| Crystal | System | Theory | Length of the Zr–O bond to the leaving group [Å] |
|---|---|---|---|
| second intermediate along the pathway by which HF breaks the Zr–O bond of Zr(OH)F2-OZr(OH)3 (a cluster representing ZrO2) in water | 3 further explicit waters, etchant at 1 mol/L, a path on which the metal first binds the new group; at this point: with the bond whole and a new group other than water on the metal | B3LYP-D4/C-PCM | 2.165 |